Computed values

r²SCAN+SOC gives holes in the valence band of BaSn2IF5 (Pmma) a S at carrier concentration 1e+18 cm⁻³ and T = 900 K of 642 uV/K, a S at carrier concentration 1e+19 cm⁻³ and T = 900 K of 444 uV/K, a S at carrier concentration 1e+20 cm⁻³ and T = 900 K of 248 uV/K and a S at carrier concentration 1e+21 cm⁻³ and T = 900 K of 90 uV/K.

r²SCAN+U and HSE06 predicts that tavorite-type LVPF has a maximum polar-mode LO frequency ωLO of 1197 cm-1.